First-principles data

bare m-HfO2(-111) surface, surface Hf atom (bonded to 6 O, and to O of the adsorbate; 1.4 Å below the adsorbate-free surface's top heavy atom; one of 3 alike) beside intact adsorbed dicobalt hexacarbonyl tert-butylacetylene, areal coverage of 0.76 per square nanometer
functional: r2SCAN on r2SCAN+rVV10 geometries
remark: at best metastable, as a reacted form is lower; less sure, as electrons probably drifted into a level that the hole pulls down
atoms-in-molecules (AIM) charge on Hf with the core vacancy present and its charge counted: 2.79 e

Sb-substituted TiO2 (rutile phase, 4 Sb replacing Ti, 1 Ti vacancy, 16 f.u. cell), lowest-energy config. found, stress = 0, SG C2/m
functional: r2SCAN+rVV10
remark: not checked against measurements; the rutile cell can't hold a distortion that may lower it
oxygen character of the valence-band-edge states: 0.99
normalized projection of the CBM onto Ti atoms: 0.89
normalized projection of the CBM onto O atoms: 0.08

Si(100)-(2×1), with one H on each dimer atom, band of the Si-H stretch of SiH bonded to three Si (4 modes per cell) at the reacting site before the step Si-H* + Hf(OMe)4 → Si-Hf(OMe)3* + MeOH, 1.2 nm² cell
functional: DFT (PBEsol)
remark: not checked against measurements
out-of-plane IR intensity per cell: 55 km/mol

gallium phosphide, P-site O paired with Ga-site Si, charge -1, spin 1/2, about C1 symmetry, nucleus: O with 1 Si at 1.60 Å and 1 Ga at 1.94 Å, part of the defect, 2.87 Å from the atom with the most spin
functional: hybrid DFT (HSE06)
remark: this charge is never the stable one; rough, as it's sensitive to the k-mesh
a_iso(¹⁷O): -8.11 MHz
anisotropic part b of the ¹⁷O hyperfine interaction (A∥ = a_iso + 2b): -3.05 MHz

CH3OH* → CH3O* + H* on Rh(111) at an hfac precoverage of 1.3 nm⁻², 1.57 nm² cell, hfac: hexafluoroacetylacetonate
functional: optB88-vdW//rev-vdW-DF2
remark: not checked against measurements
reaction energy with each species adsorbed separately: 0.20 eV

a-InGaZnO (In:Ga:Zn = 4:1:1), O atom (bonded to 1 In, 1 Ga and 2 Zn at 1.83 to 2.37 Å), defect-free, melt-quenched sample 5
functional: r2SCAN with semicore states
remark: such values missed their lab check; a learned potential made the glass
electric quadrupole coupling constant C_Q of the O-17 nucleus: 3.51 MHz

am-In2O3, O atom (bonded to 3 In; 3.45 Å from the defect) at an O vacancy holding two H (charge +2; as one H on metal and a hydroxyl; the missing O was bonded to 3 In; nearest metals In at 2.2 Å, In at 2.3 Å, In at 2.4 Å, In at 3.2 Å and In at 3.2 Å)
functional: HSE06 on r2SCAN geometries
remark: such values missed their lab check; a learned potential made the glass
electric quadrupole coupling constant C_Q of the O-17 nucleus: 6.44 MHz

aqueous-phase scission of the germanium–silicon bond in Ge(SiH3)3-SiH3 (a molecular model for SiGe) by the NH2O⁻ ion, direct mechanism with no adduct intermediate, 3 additional explicit waters, etchant concentration 1 mol/L
functional: ωB97M-V/C-PCM//B3LYP-D4
remark: this method missed its lab check; the change with temperature is unreliable; rough, as its top isn't a saddle; ωB97M-V's barriers for Ge and SiGe are far above those from measured etch rates
log10 of the Eyring rate constant per bond (s⁻¹) at 80 °C and 1 M etchant: -8.0

CH3C(CH2)NH2(ads) on NiAl(100) with Al termination
functional: detailed balance with unit sticking on RPBE//rev-vdW-DF2
remark: the same calculation in rev-vdW-DF2 missed its lab check on binding energies
log₁₀ of the desorption rate coefficient in s⁻¹ at 200 °C: 2.4
log₁₀ of the desorption rate coefficient in s⁻¹ at 300 °C: 5.2
log₁₀ of the desorption rate coefficient in s⁻¹ at 400 °C: 7.2

oxygen interstitial in the subsurface region of tetragonal MoSi2(112) (Si-terminated), O coverage 9.7 atoms/nm² (8 per cell), most weakly bound atom at its most stable site 2.15–4.3 Å below the surface, the rest staying adsorbed
functional: rev-vdW-DF2
remark: the layer reconstructs the surface, and other reconstructions may be lower
maximal host-lattice displacement u_max produced jointly by all O atoms in the cell: 1.45 Å
energy needed to deform the host lattice to accommodate all O atoms in the cell: 6.80 eV

a-InGaZnO (In:Ga:Zn = 1:2:1), O atom (bonded to 2 Ga and 1 Zn; 2.82 Å from the defect) at an O vacancy holding two H (charge 0; as two H on metals; the missing O was bonded to 1 In, 1 Ga and 1 Zn; nearest metals Zn at 1.8 Å, Ga at 2.1 Å, In at 2.6 Å, Ga at 3.1 Å and Ga at 3.2 Å)
functional: LAK on r2SCAN geometries
remark: such values missed their lab check; a learned potential made the glass
electric quadrupole coupling constant C_Q of the O-17 nucleus: 4.70 MHz

CH3CH2OH* dissociating to CH3CHOH* + H* on Ru(0001) at 1.9 chd/nm², 1.59 nm² cell, chd: 1,3-cyclohexadiene
functional: RPBE//rev-vdW-DF2
reverse reaction barrier with respect to separately adsorbed products: 0.83 eV